Calculated properties

Task: estimate the r2SCAN+rVV10 result for a surface W atom (bonded to 10 W, and to Cl of the adsorbate; level with the adsorbate-free surface's top heavy atom; one of 3 alike) beside the adsorbed product of the step SiH2Cl2 → SiH2Cl* + Cl* on bare W(110) (coverage 0.88 per nm²) (remark: the product may have lower forms).
Answer: shortest W-W bond distance 2.69 Å, max. W-W bond distance 3.20 Å and r(W_surf–Cl_ads) 2.57 Å